V5Co (space group P2/m) by BEEF-vdW -> DOS near EF (about ±0.4 eV) 1.213 states/eV per atom
CoSc2Mg2 (space group No. 139) by PBEsol+SOC -> DOS near EF (about ±0.4 eV) 0.640 states/eV per atom, maximum atom-resolved spin moment 0.790 Bohr magnetons, maximum absolute local orbital moment 0.042 Bohr magnetons
BaRu2P2 (space group Fmmm) by r2SCAN+SOC -> DOS near EF (about ±0.4 eV) 0.326 states/eV per atom
Cr2AlY6N3 (space group No. 12) by r²SCAN (remark: not the ground state) -> DOS near EF (about ±0.4 eV) 0.484 states/eV per atom, DOS spin polarization near EF 7.43 %, Γ-point frequency of the computational cell's topmost phonon branch 414.7 cm^-1, maximum atom-resolved spin moment 4.181 Bohr magnetons, ΔH_mix relative to Y2CrN (R-3m) and Y2AlN (R-3m) -13.04 meV per atom
BiY3O (space group No. 221) by HSE -> DOS near EF (about ±0.4 eV) 0.844 states/eV per atom, Γ-point frequency of the computational cell's topmost phonon branch 329.5 cm^-1
Pt10RhIr (space group No. 139), +3% biaxial strain parallel to (001), zero out-of-plane strain by GGA-PBEsol -> DOS near EF (about ±0.4 eV) 1.573 states/eV per atom, ΔE vs. the undeformed cell 48.45 meV per atom, direction-averaged in-plane stress σip (positive for tension) 15.88 GPa
AlGa2N2As (space group No. 156) by revTPSS -> DOS near EF (about ±0.4 eV) 0.124 states/eV per atom
1T-tungsten(IV) sulfide by rVV10 -> DOS near EF (about ±0.4 eV) 0.455 states/eV per atom, Γ-point frequency of the computational cell's topmost phonon branch 366.4 cm^-1
Ta2NbSnS8 (space group Pmm2) by DFT-LDA -> DOS near EF (about ±0.4 eV) 0.534 states/eV per atom
BiInY6C2 (space group No. 225) by GGA-PBEsol -> DOS near EF (about ±0.4 eV) 0.436 states/eV per atom, Voigt–Reuss–Hill shear modulus 63.22 GPa, E_Hill 152.0 GPa, single-crystal elastic constant C11 185.1 GPa, single-crystal elastic constant C12 34.88 GPa, single-crystal elastic constant C44 56.35 GPa
SnPbGe2 (space group P3m1) by AM05 -> DOS near EF (about ±0.4 eV) 0.132 states/eV per atom
TiSnPt3Se10 (space group P3m1), at 1.5 GPa by LDA+SOC -> DOS near EF (about ±0.4 eV) 0.291 states/eV per atom
1T-niobium(IV) selenide by GFN1-xTB (tight binding) -> DOS near EF (about ±0.4 eV) 1.040 states/eV per atom
W5Ta (space group No. 2) by r²SCAN -> DOS near EF (about ±0.4 eV) 0.351 states/eV per atom
InAuNiPd (space group No. 2) by GGA-PBEsol (remark: doubtful: the average over energy may be far from the value at the Fermi level itself, and can even change the other way) -> DOS near EF (about ±0.4 eV) 0.428 states/eV per atom
Nb4AgPd (space group Cmmm) by r2SCAN+SOC -> DOS near EF (about ±0.4 eV) 0.652 states/eV per atom, ΔH_mix relative to Nb2Pd (Fmmm) and Nb2Ag (Fmmm) -2.228 meV per atom